Relaxed structures from a DFT study of In on Ga's site next to interstitial Ga in GaN (P63mc)

They can include metastable forms and reference structures, such as a clean host or a free molecule. Learned potentials proposed many of the starting structures, and made any amorphous part.

A periodic cell (Ga78InN78, charge +3), relaxed in HSE06:
157
Lattice="11.1469 -2.7582 5.178 -1.5924 -8.2745 10.356 6.3697 -5.5163 -10.356" pbc="T T T"
N 7.955 -6.437 -8.361
Ga 6.346 -7.367 -7.739
N 6.369 -7.358 -5.805
N 9.545 -7.356 -5.801
N 12.72 -7.354 -5.797
N 4.788 -4.621 -5.808
Ga 6.376 -9.192 -5.188
Ga 9.557 -9.191 -5.177
Ga 4.774 -6.455 -5.171
Ga 7.956 -6.441 -5.158
Ga 11.134 -6.434 -5.168
N 3.18 -3.827 -3.284
N 6.384 -9.202 -3.239
N 9.557 -9.2 -3.225
N 12.758 -9.177 -3.238
N 15.928 -9.196 -3.233
N 4.78 -6.469 -3.224
N 7.961 -6.436 -3.216
N 11.144 -6.433 -3.224
N 6.355 -3.668 -3.219
Ga 3.145 -2.067 -2.811
Ga 7.965 -10.09 -2.582
Ga 11.176 -10.055 -2.596
Ga 14.335 -10.111 -2.596
Ga 4.756 -10.04 -2.624
Ga 6.379 -7.36 -2.587
Ga 15.921 -7.373 -2.57
Ga 9.555 -7.348 -2.589
Ga 12.739 -7.347 -2.607
Ga 4.81 -4.652 -2.592
Ga 7.965 -4.596 -2.594
N 6.561 -12.979 -0.733
N 11.134 -10.127 -0.65
N 4.786 -9.968 -0.693
N 12.723 -7.374 -0.657
N 3.202 -1.798 -0.675
N 7.961 -10.079 -0.632
N 14.326 -10.111 -0.647
N 9.563 -7.351 -0.64
N 3.173 -7.325 -0.637
N 6.381 -7.319 -0.638
N 4.785 -4.587 -0.646
N 7.976 -4.597 -0.646
N 11.152 -4.6 -0.637
Ga 14.328 -6.5 -0.07
In 4.764 -11.939 -0.018
Ga 11.192 -11.937 -0.002
Ga 14.33 -11.939 -0.014
Ga 9.57 -9.168 0.008
Ga 12.736 -9.204 -0.008
Ga 6.372 -9.13 0.009
Ga 4.777 -6.434 -0.002
Ga 7.978 -6.426 -0.006
Ga 11.15 -6.438 -0.009
Ga 3.192 -3.726 -0.01
Ga 6.397 -3.709 0.003
Ga 8.006 -11.815 0.116
Ga 1.493 -1.023 0.11
N 11.128 -11.967 1.933
N 14.302 -11.937 1.931
N 12.717 -9.223 1.941
N 7.97 -6.439 1.942
N 11.153 -6.435 1.947
N 3.185 -3.661 1.925
N 6.377 -3.674 1.947
N 9.559 -3.688 1.934
N 9.554 -14.717 2.018
N 7.963 -11.945 2.001
N 3.19 -9.191 1.961
N 6.367 -9.196 1.956
N 9.551 -9.198 1.954
N 1.592 -6.432 1.961
N 4.779 -6.429 1.952
N 4.796 -11.955 2.077
Ga 9.563 -12.865 2.631
Ga 12.733 -12.871 2.59
Ga 4.78 -10.093 2.625
Ga 7.959 -10.084 2.626
Ga 11.132 -10.128 2.593
Ga 14.317 -10.111 2.589
Ga 6.38 -7.351 2.573
Ga 9.553 -7.357 2.584
Ga 12.697 -7.413 2.583
Ga 3.19 -7.348 2.579
Ga 1.596 -4.591 2.579
Ga 4.782 -4.586 2.569
Ga 7.961 -4.611 2.581
Ga 11.124 -4.611 2.588
Ga 3.176 -1.853 2.626
Ga 6.386 -1.857 2.631
Ga 6.38 -12.875 2.659
N 14.217 -15.707 4.485
N 12.743 -12.869 4.543
N 11.145 -10.117 4.544
N 6.385 -7.369 4.521
N 9.557 -7.367 4.534
N 12.738 -7.343 4.531
N 1.599 -4.592 4.534
N 4.773 -4.575 4.515
N 7.937 -4.625 4.528
N 11.117 -4.612 4.539
N 6.378 -12.875 4.584
N 9.558 -12.867 4.562
N 1.595 -10.134 4.565
N 4.765 -10.104 4.581
N 7.956 -10.112 4.562
N 3.199 -7.347 4.559
Ga 1.598 -6.421 5.126
Ga 4.828 -6.406 5.094
Ga 12.706 -14.708 5.185
Ga 4.774 -11.957 5.183
Ga 7.967 -11.949 5.199
Ga 11.152 -11.95 5.193
Ga 14.314 -11.911 5.179
Ga 3.175 -9.188 5.15
Ga 6.368 -9.19 5.187
Ga 9.554 -9.2 5.183
Ga 12.729 -9.192 5.182
Ga 7.967 -6.451 5.167
Ga 11.13 -6.461 5.18
Ga 6.368 -3.678 5.17
Ga 9.499 -3.714 5.178
N 12.753 -14.708 7.137
N 11.153 -11.951 7.147
N 7.962 -11.949 7.142
N 6.35 -9.188 7.138
N 9.553 -9.193 7.137
N 1.608 -6.456 7.135
N 4.903 -6.361 7.059
N 7.989 -6.431 7.118
N 11.157 -6.431 7.126
N 3.115 -9.156 7.195
Ga 3.365 -7.21 7.541
Ga -0.126 -7.281 7.56
Ga 9.554 -12.872 7.762
Ga 12.747 -12.873 7.763
Ga 4.781 -10.119 7.781
Ga 7.958 -10.115 7.757
Ga 11.144 -10.11 7.761
Ga 6.431 -7.355 7.757
Ga 9.568 -7.351 7.756
Ga 1.705 -8.337 8.83
N 4.815 -10.138 9.723
N 7.962 -10.116 9.709
N 11.143 -10.106 9.74
N 3.16 -7.393 9.682
N 6.367 -7.359 9.702
N 9.554 -7.339 9.709
Ga 7.967 -11.957 10.339
Ga 11.141 -11.959 10.306
Ga 9.526 -9.168 10.302
Ga 6.396 -9.191 10.351
Ga 3.34 -9.288 10.51
N 11.171 -11.954 12.313
N 6.338 -9.185 12.293
N 9.469 -9.144 12.283
Ga 7.895 -10.135 12.912

A periodic cell (Ga78InN78, charge +1), relaxed in HSE06:
157
Lattice="11.1469 -2.7582 5.178 -1.5924 -8.2745 10.356 6.3697 -5.5163 -10.356" pbc="T T T"
N 7.976 -6.424 -8.421
Ga 6.393 -7.367 -7.814
N 6.404 -7.376 -5.873
N 9.562 -7.347 -5.797
N 4.789 -4.599 -5.838
N 12.737 -7.329 -5.75
Ga 4.761 -6.508 -5.364
Ga 6.374 -9.198 -5.196
Ga 7.964 -6.433 -5.222
Ga 11.135 -6.422 -5.16
N 4.722 -6.584 -3.468
N 6.455 -3.57 -3.446
N 7.947 -6.436 -3.258
N 3.187 -3.686 -3.291
N 6.367 -9.226 -3.237
N 9.543 -9.187 -3.225
N 12.718 -9.196 -3.24
N 15.931 -9.196 -3.219
N 11.133 -6.439 -3.221
Ga 4.826 -4.644 -3.098
Ga 6.33 -7.392 -2.726
Ga 7.964 -4.562 -2.74
Ga 4.764 -10.124 -2.601
Ga 7.965 -10.118 -2.597
Ga 11.134 -10.11 -2.595
Ga 14.308 -10.122 -2.645
Ga 9.54 -7.352 -2.6
Ga 12.727 -7.369 -2.609
Ga 15.928 -7.351 -2.62
Ga 5.915 -5.291 -1.244
N 14.286 -10.139 -0.714
N 12.742 -7.386 -0.66
N 7.74 -4.651 -0.678
N 11.259 -4.67 -0.68
N 6.37 -12.871 -0.635
N 4.768 -10.104 -0.645
N 7.948 -10.086 -0.645
N 11.128 -10.101 -0.641
N 3.153 -7.368 -0.646
N 6.293 -7.282 -0.638
N 9.545 -7.343 -0.635
N 3.204 -1.865 -0.632
Ga 14.311 -6.43 -0.079
Ga 4.783 -11.949 -0.001
Ga 7.957 -11.936 -0.015
Ga 11.129 -11.931 -0.002
Ga 14.325 -11.944 -0.015
Ga 6.355 -9.196 -0.017
Ga 9.55 -9.192 0
Ga 12.739 -9.212 -0.019
Ga 11.178 -6.47 0.001
Ga 1.612 -0.922 -0.006
Ga 7.985 -6.493 0.071
N 4.803 -4.631 0.143
Ga 3.154 -3.67 0.092
Ga 4.595 -6.604 0.312
Ga 6.382 -3.459 0.309
N 14.321 -11.967 1.944
N 4.785 -11.936 1.948
N 7.973 -11.937 1.933
N 3.167 -9.192 1.932
N 6.386 -9.179 1.926
N 9.554 -9.185 1.949
N 12.738 -9.202 1.94
N 9.56 -14.706 1.966
N 11.141 -11.945 1.95
N 1.592 -6.44 1.967
N 7.962 -6.43 1.992
N 11.166 -6.444 1.955
N 3.12 -3.644 2.043
N 9.568 -3.687 2.098
N 4.748 -6.536 2.171
N 6.438 -3.614 2.17
Ga 6.388 -12.865 2.547
Ga 4.776 -10.08 2.542
Ga 4.756 -4.593 2.545
Ga 9.552 -12.86 2.586
Ga 12.732 -12.862 2.583
Ga 7.966 -10.109 2.58
Ga 11.146 -10.109 2.581
Ga 14.329 -10.124 2.55
Ga 9.577 -7.358 2.603
Ga 12.767 -7.372 2.584
Ga 1.57 -4.604 2.628
Ga 11.182 -4.614 2.624
Ga 3.181 -1.819 2.619
Ga 3.118 -7.403 2.695
Ga 6.394 -7.386 2.665
Ga 7.991 -4.608 2.704
Ga 6.38 -1.764 2.689
N 6.409 -12.873 4.492
N 9.558 -12.864 4.54
N 12.725 -12.879 4.533
N 1.617 -10.106 4.526
N 4.785 -10.054 4.471
N 7.961 -10.103 4.536
N 11.142 -10.11 4.532
N 9.567 -7.354 4.543
N 12.764 -7.361 4.539
N 4.768 -4.598 4.536
N 14.331 -15.618 4.572
N 3.156 -7.368 4.614
N 6.387 -7.353 4.588
N 1.586 -4.614 4.57
N 7.972 -4.608 4.622
N 11.168 -4.606 4.567
Ga 4.828 -11.898 5.008
Ga 12.74 -14.702 5.205
Ga 14.301 -11.975 5.163
Ga 7.978 -11.938 5.16
Ga 11.147 -11.945 5.168
Ga 3.197 -9.207 5.197
Ga 6.368 -9.189 5.185
Ga 9.557 -9.19 5.17
Ga 12.713 -9.194 5.188
Ga 7.978 -6.451 5.209
Ga 1.572 -6.44 5.213
Ga 4.771 -6.426 5.177
Ga 11.161 -6.448 5.181
Ga 3.186 -3.681 5.171
Ga 6.349 -3.679 5.171
Ga 9.572 -3.676 5.189
N 12.733 -14.71 7.146
N 7.992 -11.934 7.14
N 11.158 -11.944 7.115
N 3.191 -9.203 7.146
N 6.362 -9.174 7.13
N 9.564 -9.185 7.117
N 7.963 -6.452 7.14
N 11.143 -6.451 7.124
N 4.766 -6.43 7.133
N 1.583 -6.442 7.155
Ga 9.59 -12.883 7.743
Ga 7.963 -10.066 7.738
Ga 12.737 -12.871 7.757
Ga 1.616 -10.14 7.77
Ga 4.787 -10.113 7.751
Ga 11.137 -10.113 7.77
Ga -0.003 -7.367 7.772
Ga 3.184 -7.357 7.764
Ga 9.554 -7.352 7.768
Ga 6.358 -7.339 7.766
N 4.777 -10.084 9.731
N 11.134 -10.119 9.727
N 7.947 -9.97 9.672
N 3.175 -7.344 9.718
N 6.346 -7.316 9.717
N 9.557 -7.335 9.718
In 7.957 -11.948 10.349
Ga 11.184 -11.958 10.362
Ga 3.169 -9.167 10.366
Ga 9.562 -9.161 10.358
Ga 6.362 -9.122 10.362
N 11.167 -11.968 12.316
N 6.373 -9.185 12.316
N 9.55 -9.206 12.311
Ga 7.959 -10.097 12.985

A periodic cell (Ga78InN78, charge +3), relaxed in DD-r2SCAN (18.4% exact exchange):
157
Lattice="11.0986 -2.7462 5.1569 -1.5855 -8.2385 10.3138 6.342 -5.4924 -10.3138" pbc="T T T"
N 7.918 -6.408 -8.325
Ga 6.317 -7.334 -7.704
N 6.339 -7.325 -5.778
N 9.5 -7.323 -5.773
N 12.661 -7.322 -5.77
N 4.765 -4.601 -5.78
Ga 6.346 -9.151 -5.163
Ga 9.513 -9.151 -5.152
Ga 4.751 -6.427 -5.146
Ga 7.919 -6.413 -5.132
Ga 11.082 -6.405 -5.142
N 3.164 -3.812 -3.267
N 6.354 -9.162 -3.223
N 9.513 -9.16 -3.208
N 15.857 -9.156 -3.217
N 12.701 -9.136 -3.222
N 4.757 -6.442 -3.207
N 7.923 -6.407 -3.199
N 11.093 -6.405 -3.207
N 6.325 -3.652 -3.202
Ga 3.13 -2.061 -2.792
Ga 14.271 -10.066 -2.582
Ga 4.732 -9.994 -2.609
Ga 7.928 -10.046 -2.567
Ga 11.126 -10.01 -2.582
Ga 6.35 -7.329 -2.572
Ga 9.511 -7.316 -2.575
Ga 12.681 -7.314 -2.592
Ga 15.85 -7.34 -2.555
Ga 4.787 -4.633 -2.577
Ga 7.928 -4.576 -2.579
N 6.532 -12.923 -0.728
N 4.762 -9.921 -0.687
N 12.665 -7.342 -0.65
N 3.186 -1.79 -0.671
N 11.083 -10.083 -0.644
N 14.261 -10.067 -0.642
N 7.923 -10.036 -0.626
N 3.156 -7.292 -0.63
N 6.351 -7.286 -0.632
N 9.518 -7.319 -0.634
N 4.762 -4.566 -0.639
N 7.939 -4.576 -0.639
N 11.102 -4.579 -0.63
Ga 14.263 -6.472 -0.065
In 4.742 -11.887 -0.015
Ga 11.139 -11.886 0.002
Ga 14.265 -11.886 -0.01
Ga 12.678 -9.164 -0.004
Ga 6.342 -9.089 0.013
Ga 9.526 -9.128 0.012
Ga 4.753 -6.405 0.002
Ga 7.941 -6.397 -0.002
Ga 11.099 -6.409 -0.005
Ga 3.176 -3.707 -0.006
Ga 6.366 -3.692 0.007
Ga 9.516 -3.665 -0.012
Ga 7.969 -11.765 0.118
Ga 1.486 -1.018 0.112
N 11.076 -11.915 1.929
N 14.236 -11.885 1.927
N 9.507 -9.158 1.949
N 12.658 -9.184 1.937
N 4.756 -6.401 1.948
N 7.933 -6.41 1.937
N 11.103 -6.406 1.943
N 6.347 -3.657 1.943
N 9.515 -3.671 1.93
N 3.169 -3.644 1.921
N 9.509 -14.652 2.011
N 7.926 -11.893 1.995
N 3.174 -9.15 1.958
N 6.337 -9.156 1.952
N 1.583 -6.404 1.957
N 4.773 -11.902 2.075
Ga 9.518 -12.809 2.625
Ga 12.674 -12.814 2.584
Ga 11.081 -10.084 2.587
Ga 14.252 -10.067 2.583
Ga 4.756 -10.048 2.62
Ga 7.921 -10.04 2.619
Ga 12.639 -7.382 2.577
Ga 3.174 -7.316 2.573
Ga 6.35 -7.318 2.566
Ga 9.509 -7.325 2.578
Ga 1.587 -4.571 2.573
Ga 4.759 -4.565 2.563
Ga 7.924 -4.59 2.574
Ga 11.074 -4.59 2.582
Ga 3.16 -1.844 2.619
Ga 6.354 -1.848 2.624
Ga 6.35 -12.819 2.653
N 14.15 -15.639 4.47
N 9.514 -12.81 4.547
N 12.685 -12.813 4.528
N 7.919 -10.068 4.547
N 11.094 -10.072 4.529
N 3.183 -7.315 4.545
N 6.355 -7.337 4.506
N 9.513 -7.335 4.519
N 12.681 -7.31 4.516
N 1.589 -4.572 4.52
N 4.75 -4.554 4.5
N 7.899 -4.605 4.513
N 11.067 -4.591 4.524
N 6.349 -12.818 4.57
N 1.586 -10.09 4.551
N 4.742 -10.06 4.568
Ga 3.159 -9.148 5.135
Ga 1.589 -6.393 5.111
Ga 4.805 -6.377 5.077
Ga 12.647 -14.643 5.168
Ga 4.751 -11.905 5.166
Ga 7.93 -11.896 5.183
Ga 11.101 -11.897 5.176
Ga 14.249 -11.858 5.163
Ga 6.338 -9.15 5.17
Ga 9.51 -9.159 5.166
Ga 12.671 -9.15 5.166
Ga 7.93 -6.423 5.15
Ga 11.08 -6.432 5.163
Ga 6.337 -3.661 5.153
Ga 9.455 -3.698 5.161
N 4.881 -6.332 7.034
N 12.695 -14.643 7.112
N 7.926 -11.897 7.117
N 11.103 -11.899 7.123
N 9.509 -9.152 7.112
N 6.32 -9.147 7.113
N 1.6 -6.43 7.111
N 7.953 -6.402 7.092
N 11.107 -6.403 7.1
N 3.098 -9.115 7.17
Ga -0.13 -7.247 7.535
Ga 3.351 -7.177 7.519
Ga 9.51 -12.816 7.736
Ga 12.689 -12.816 7.736
Ga 7.921 -10.071 7.73
Ga 11.093 -10.066 7.735
Ga 6.401 -7.322 7.729
Ga 9.525 -7.318 7.729
Ga 4.758 -10.075 7.754
Ga 1.695 -8.301 8.786
N 3.145 -7.361 9.644
N 4.791 -10.093 9.687
N 7.925 -10.071 9.673
N 11.092 -10.061 9.705
N 6.337 -7.326 9.666
N 9.51 -7.306 9.673
Ga 11.091 -11.907 10.269
Ga 6.365 -9.15 10.313
Ga 9.481 -9.127 10.265
Ga 3.321 -9.246 10.469
N 6.307 -9.144 12.246
N 9.424 -9.103 12.238
N 11.122 -11.901 12.269
Ga 7.856 -10.09 12.863

A periodic cell (Ga78InN78, charge +1), relaxed in DD-r2SCAN (18.4% exact exchange):
157
Lattice="11.0986 -2.7462 5.1569 -1.5855 -8.2385 10.3138 6.342 -5.4924 -10.3138" pbc="T T T"
N 7.943 -6.398 -8.382
Ga 6.367 -7.337 -7.777
N 6.378 -7.347 -5.845
N 9.522 -7.318 -5.768
N 4.77 -4.582 -5.812
N 12.683 -7.3 -5.722
Ga 4.742 -6.481 -5.34
Ga 6.348 -9.16 -5.169
Ga 7.93 -6.407 -5.196
Ga 11.088 -6.397 -5.134
N 4.702 -6.562 -3.452
N 6.43 -3.556 -3.43
N 3.178 -3.675 -3.271
N 6.34 -9.189 -3.219
N 12.664 -9.158 -3.222
N 15.863 -9.158 -3.202
N 9.503 -9.149 -3.207
N 7.913 -6.41 -3.24
N 11.086 -6.414 -3.203
Ga 4.811 -4.63 -3.073
Ga 6.302 -7.362 -2.711
Ga 7.929 -4.544 -2.724
Ga 4.744 -10.083 -2.586
Ga 7.932 -10.077 -2.581
Ga 11.087 -10.068 -2.579
Ga 14.248 -10.081 -2.63
Ga 9.499 -7.322 -2.585
Ga 12.673 -7.34 -2.593
Ga 15.86 -7.321 -2.605
Ga 5.888 -5.272 -1.228
N 14.225 -10.098 -0.708
N 12.689 -7.358 -0.652
N 11.215 -4.654 -0.673
N 7.703 -4.635 -0.672
N 6.344 -12.818 -0.629
N 4.749 -10.062 -0.638
N 11.08 -10.059 -0.634
N 7.915 -10.044 -0.638
N 3.141 -7.339 -0.64
N 6.266 -7.251 -0.631
N 9.505 -7.313 -0.628
N 3.191 -1.859 -0.625
Ga 14.252 -6.406 -0.072
Ga 4.764 -11.899 0.003
Ga 7.924 -11.886 -0.01
Ga 11.082 -11.882 0.003
Ga 14.264 -11.895 -0.01
Ga 6.328 -9.157 -0.013
Ga 9.51 -9.155 0.004
Ga 12.686 -9.175 -0.014
Ga 11.133 -6.446 0.006
In 9.508 -3.662 -0.004
Ga 1.607 -0.921 -0.001
Ga 7.952 -6.468 0.075
Ga 3.14 -3.656 0.099
N 4.782 -4.614 0.15
Ga 4.574 -6.578 0.317
Ga 6.354 -3.447 0.313
N 4.766 -11.886 1.943
N 7.939 -11.887 1.929
N 11.094 -11.896 1.947
N 14.259 -11.919 1.94
N 3.155 -9.155 1.928
N 12.684 -9.165 1.936
N 6.359 -9.141 1.921
N 9.514 -9.147 1.945
N 9.52 -14.645 1.962
N 1.586 -6.415 1.963
N 7.929 -6.404 1.988
N 11.12 -6.419 1.951
N 3.107 -3.63 2.041
N 9.528 -3.674 2.095
N 4.729 -6.511 2.168
N 6.412 -3.601 2.167
Ga 6.362 -12.812 2.541
Ga 14.268 -10.084 2.544
Ga 4.757 -10.038 2.535
Ga 4.737 -4.576 2.54
Ga 9.511 -12.806 2.58
Ga 12.678 -12.809 2.577
Ga 7.933 -10.068 2.574
Ga 11.098 -10.068 2.575
Ga 9.537 -7.328 2.597
Ga 12.715 -7.342 2.579
Ga 1.564 -4.587 2.623
Ga 11.135 -4.597 2.618
Ga 3.168 -1.813 2.614
Ga 3.106 -7.374 2.69
Ga 6.368 -7.356 2.66
Ga 7.957 -4.591 2.699
Ga 6.354 -1.759 2.683
N 6.383 -12.82 4.478
N 9.518 -12.811 4.526
N 12.671 -12.826 4.518
N 1.613 -10.066 4.513
N 7.927 -10.062 4.522
N 11.094 -10.068 4.518
N 4.766 -10.012 4.457
N 9.527 -7.325 4.529
N 12.71 -7.332 4.526
N 4.749 -4.58 4.522
N 14.27 -15.552 4.557
N 3.144 -7.339 4.6
N 6.361 -7.324 4.574
N 1.58 -4.597 4.557
N 7.938 -4.591 4.608
N 11.121 -4.589 4.553
Ga 4.808 -11.849 4.991
Ga 7.945 -11.889 5.145
Ga 14.24 -11.926 5.146
Ga 12.686 -14.641 5.189
Ga 11.1 -11.896 5.151
Ga 3.185 -9.17 5.182
Ga 6.342 -9.152 5.169
Ga 9.516 -9.153 5.154
Ga 12.659 -9.157 5.171
Ga 1.567 -6.415 5.197
Ga 4.752 -6.401 5.161
Ga 7.944 -6.426 5.194
Ga 11.113 -6.423 5.165
Ga 3.174 -3.667 5.155
Ga 6.323 -3.666 5.155
Ga 9.532 -3.663 5.173
N 12.679 -14.648 7.121
N 7.959 -11.885 7.117
N 11.112 -11.895 7.09
N 3.179 -9.166 7.122
N 6.336 -9.136 7.105
N 9.525 -9.148 7.092
N 1.577 -6.417 7.13
N 4.747 -6.404 7.108
N 7.929 -6.427 7.115
N 11.096 -6.426 7.099
Ga 9.551 -12.83 7.716
Ga 12.684 -12.818 7.731
Ga 1.612 -10.1 7.744
Ga 4.767 -10.072 7.724
Ga 11.09 -10.072 7.743
Ga 7.929 -10.024 7.71
Ga -0.001 -7.338 7.745
Ga 3.171 -7.328 7.737
Ga 6.331 -7.31 7.739
Ga 9.514 -7.322 7.742
N 7.914 -9.927 9.637
N 11.087 -10.078 9.692
N 4.757 -10.044 9.695
N 3.162 -7.314 9.683
N 6.319 -7.286 9.682
N 9.518 -7.305 9.683
Ga 11.139 -11.91 10.325
Ga 3.156 -9.13 10.329
Ga 6.335 -9.084 10.324
Ga 9.523 -9.123 10.32
N 11.121 -11.92 12.271
N 9.51 -9.17 12.266
N 6.346 -9.148 12.27
Ga 7.926 -10.056 12.936

A periodic cell (Ga78InN78, charge +3), relaxed in r2SCAN:
157
Lattice="11.1433 -2.7573 5.1844 -1.5919 -8.2718 10.3687 6.3676 -5.5145 -10.3687" pbc="T T T"
N 7.949 -6.434 -8.366
Ga 6.34 -7.364 -7.743
N 6.364 -7.354 -5.809
N 9.539 -7.353 -5.805
N 12.712 -7.352 -5.801
N 4.784 -4.619 -5.812
Ga 6.371 -9.188 -5.19
Ga 9.551 -9.188 -5.179
Ga 4.77 -6.452 -5.172
Ga 7.951 -6.439 -5.159
Ga 11.127 -6.431 -5.169
N 3.177 -3.823 -3.284
N 6.38 -9.196 -3.242
N 9.551 -9.195 -3.226
N 12.751 -9.174 -3.239
N 15.92 -9.193 -3.234
N 4.776 -6.466 -3.224
N 7.956 -6.433 -3.217
N 11.137 -6.431 -3.226
N 6.352 -3.667 -3.22
Ga 3.14 -2.061 -2.808
Ga 7.959 -10.084 -2.582
Ga 11.169 -10.052 -2.594
Ga 14.327 -10.107 -2.594
Ga 4.753 -10.036 -2.623
Ga 6.375 -7.356 -2.585
Ga 15.912 -7.37 -2.567
Ga 9.549 -7.344 -2.588
Ga 12.732 -7.344 -2.605
Ga 4.806 -4.648 -2.59
Ga 7.961 -4.594 -2.592
N 6.559 -12.975 -0.728
N 4.782 -9.958 -0.693
N 12.716 -7.37 -0.655
N 3.198 -1.803 -0.666
N 7.956 -10.074 -0.631
N 11.128 -10.122 -0.648
N 14.319 -10.107 -0.645
N 3.169 -7.322 -0.636
N 6.377 -7.314 -0.637
N 9.557 -7.348 -0.638
N 4.782 -4.586 -0.643
N 7.972 -4.595 -0.644
N 11.145 -4.598 -0.637
Ga 14.321 -6.495 -0.064
In 4.758 -11.933 -0.013
Ga 11.188 -11.932 0.004
Ga 14.324 -11.934 -0.009
Ga 9.565 -9.164 0.013
Ga 12.73 -9.2 -0.003
Ga 6.368 -9.125 0.014
Ga 4.773 -6.431 0.003
Ga 7.974 -6.423 -0.001
Ga 11.144 -6.435 -0.004
Ga 3.189 -3.726 -0.004
Ga 6.393 -3.709 0.009
Ga 9.554 -3.681 -0.012
Ga 8.001 -11.808 0.124
Ga 1.488 -1.024 0.118
N 11.123 -11.962 1.939
N 14.295 -11.933 1.936
N 12.711 -9.219 1.946
N 7.965 -6.437 1.947
N 3.182 -3.66 1.931
N 9.552 -3.687 1.938
N 9.549 -14.712 2.027
N 7.958 -11.94 2.008
N 3.187 -9.188 1.965
N 6.363 -9.192 1.961
N 9.545 -9.195 1.959
N 1.589 -6.429 1.964
N 4.775 -6.427 1.956
N 11.146 -6.433 1.952
N 6.372 -3.673 1.953
N 4.792 -11.95 2.089
Ga 9.558 -12.86 2.64
Ga 12.727 -12.866 2.598
Ga 4.775 -10.088 2.634
Ga 7.953 -10.079 2.634
Ga 11.126 -10.123 2.601
Ga 14.311 -10.107 2.597
Ga 9.547 -7.355 2.593
Ga 12.69 -7.409 2.592
Ga 3.186 -7.345 2.586
Ga 6.375 -7.348 2.581
Ga 1.592 -4.589 2.586
Ga 4.778 -4.584 2.578
Ga 7.955 -4.61 2.59
Ga 11.117 -4.609 2.595
Ga 3.172 -1.853 2.634
Ga 6.383 -1.857 2.641
Ga 6.376 -12.871 2.668
N 14.204 -15.704 4.492
N 6.38 -7.366 4.529
N 9.55 -7.365 4.543
N 12.731 -7.34 4.539
N 1.596 -4.588 4.54
N 4.769 -4.573 4.524
N 7.93 -4.625 4.537
N 11.109 -4.611 4.546
N 6.374 -12.87 4.593
N 9.552 -12.862 4.57
N 12.737 -12.865 4.551
N 1.592 -10.13 4.57
N 4.762 -10.101 4.589
N 7.951 -10.108 4.571
N 11.139 -10.112 4.551
N 3.196 -7.344 4.564
Ga 1.595 -6.418 5.134
Ga 4.823 -6.404 5.106
Ga 12.698 -14.703 5.197
Ga 4.77 -11.953 5.194
Ga 7.962 -11.944 5.211
Ga 11.145 -11.945 5.203
Ga 14.306 -11.906 5.19
Ga 3.172 -9.185 5.159
Ga 6.363 -9.187 5.199
Ga 9.548 -9.196 5.194
Ga 12.722 -9.188 5.193
Ga 11.124 -6.459 5.192
Ga 7.961 -6.45 5.179
Ga 6.362 -3.677 5.183
Ga 9.492 -3.713 5.19
N 12.745 -14.703 7.148
N 6.347 -9.185 7.15
N 9.547 -9.189 7.147
N 1.605 -6.446 7.139
N 4.897 -6.359 7.071
N 7.983 -6.429 7.13
N 11.15 -6.429 7.137
N 7.958 -11.945 7.153
N 11.147 -11.947 7.157
N 3.118 -9.156 7.2
Ga -0.123 -7.281 7.578
Ga 3.356 -7.208 7.557
Ga 9.548 -12.868 7.776
Ga 12.74 -12.868 7.776
Ga 4.778 -10.116 7.795
Ga 7.954 -10.111 7.772
Ga 11.138 -10.106 7.774
Ga 6.425 -7.353 7.772
Ga 9.562 -7.348 7.771
Ga 1.708 -8.337 8.854
N 4.813 -10.135 9.737
N 7.958 -10.112 9.724
N 3.162 -7.386 9.705
N 6.364 -7.356 9.717
N 9.549 -7.336 9.724
N 11.137 -10.102 9.751
Ga 11.134 -11.955 10.32
Ga 9.522 -9.166 10.321
Ga 6.393 -9.187 10.369
Ga 3.34 -9.287 10.532
N 11.158 -11.952 12.324
N 6.335 -9.182 12.311
N 9.466 -9.142 12.303
Ga 7.891 -10.132 12.932
